| Crystal | Space group | Case | Theory | Remark | Formation energy E_f [eV] |
|---|---|---|---|---|---|
| ordered AlP0.2As0.8 | I-4 | point defect As_{Al}^0 (next to 3 As and 1 P), 30-atom simulation cell, with respect to the elemental phases | GGA-PBE | doubtful: it includes the strain energy of another functional's geometry | 2.39 |
| ordered Hf0.5Ti0.5C | R-3m | point defect N_{i}^0, 28-atom simulation cell, with respect to the elemental phases | GGA-PBE | - | 3.01 |
| InGa3TeSe3 | P3m1 | point defect V_{Ga}^0 (next to 1 Ga and 3 Se), 32-atom supercell, -0.75% in-plane biaxial strain, (0001)-oriented in the ordered crystal's frame, pure-element reservoirs | PBE+D3(BJ) | - | 1.36 |
| BeGeAsP | Pm | point defect Ge_{i}^0, 32-atom simulation cell, with respect to the elemental phases | rSCAN | doubtful: it includes the strain energy of another functional's geometry | 3.39 |
| ZnSnN2 (zinc tin nitride) | R3m | point defect Sn_{Zn}^0, 28-atom simulation cell, with respect to the elemental phases | LDA | doubtful: it includes the strain energy of another functional's geometry | 0.55 |
| LiF2H | R-3m | neutral F vacancy, under -2% of biaxial strain in the (0001) plane (on the ordered crystal's own axes), 32-atom cell, from the pure elements | GGA-PBE | - | 6.32 |
| CdZn4S4Se | Cm | point defect Cd_{Zn}^0 (site 3 of 4), 30-atom simulation cell, with respect to the elemental phases | RPBE | doubtful: it includes the strain energy of another functional's geometry | 0.49 |
| ZnSiN2 (zinc silicon nitride) | P3m1 | point defect V_{Zn}^0, 36-atom simulation cell, with respect to the elemental phases | PBE+D3 | doubtful: it includes the strain energy of another functional's geometry | 2.98 |
| chalcopyrite copper gallium disulfide | - | point defect V_{Cu}^0, 32-atom simulation cell, with respect to the elemental phases | r²SCAN | - | 0.89 |
| HfSSe | Cm | point defect V_{Se}^0 (site 3 of 3), 27-atom simulation cell, with respect to the elemental phases | PET-MAD-S 1.6 (machine-learned potential) | doubtful: it includes the strain energy of another functional's geometry | 3.09 |
| CaCu5 | P6/mmm | point defect V_{Ca}^0, Cu-rich case, periodic cell with 36 atoms | PET-MAD-S 1.6 (machine-learned potential) | - | 2.15 |
| Zn3InAlO6 | R3m | point defect V_{Zn}^0 (site 2 of 3), 33-atom simulation cell, with respect to the elemental phases | PBEsol+D3(BJ) | doubtful: it includes the strain energy of another functional's geometry | 6.44 |
| ordered GaP0.75As0.25 | Amm2 | point defect P_{i}^0, 32-atom simulation cell, with respect to the elemental phases | r2SCAN+D3(BJ) | doubtful: it includes the strain energy of another functional's geometry | 3.71 |
| TiTaSi2 | Immm | point defect V_{Ta}^0, 32-atom supercell, +1% in-plane biaxial strain, (010)-oriented in the ordered crystal's frame, pure-element reservoirs | GGA-PBE | - | 1.80 |
| K2TiF6 (potassium fluorotitanate) | P-3 | point defect Ti_{i}^0, 27-atom simulation cell, with respect to the elemental phases | GGA-PBEsol | doubtful: it includes the strain energy of another functional's geometry | 0.91 |
| WS2 (tungsten disulphide) | P6_3/mmc | point defect H_{i}^0, S-rich case, periodic cell with 24 atoms | PET-OMAD-S+D3(BJ) (machine-learned potential) | - | 0.84 |
| C49 zirconium disilicide | - | point defect V_{Si}^0 (next to 4 Si and 4 Zr), Si-rich case, periodic cell with 30 atoms | PET-OMAD-S (machine-learned potential) | - | 1.96 |
| Ga2AlPAs2 | Imm2 | point defect Ga_{Al}^0, 30-atom simulation cell, with respect to the elemental phases | MACE-MPA-0 (machine-learned potential) | - | 0.33 |
| Nb5CN4 | I4/m | point defect V_{N}^0, 30-atom simulation cell, with respect to the elemental phases | r²SCAN | doubtful: it includes the strain energy of another functional's geometry | 1.32 |
| HfZr3Si4S4 | I4mm | point defect V_{Si}^0, 24-atom simulation cell, with respect to the elemental phases | r²SCAN | doubtful | 2.08 |
| ordered Ge0.25Si0.75O2 | P2/m | point defect V_{Si}^0 (site 1 of 2), 48-atom simulation cell, with respect to the elemental phases | MACE-MPA-0 (machine-learned potential) | - | 13.24 |
| In2Ga2AlAs5 | R3m | point defect Al_{As}^0 (next to 1 Al and 3 In), 40-atom simulation cell, with respect to the elemental phases | r2SCAN+D3(BJ)-ATM | doubtful: it includes the strain energy of another functional's geometry | 2.59 |
| Ga3P2As | Cm | point defect Li_{i}^0, 36-atom simulation cell, with respect to the elemental phases | GGA-PBE | - | 0.49 |
| Ba3Si6N4O9 | P3 | point defect V_{O}^0 (site 1 of 3), 44-atom simulation cell, with respect to the elemental phases | GGA-PBEsol | - | 5.57 |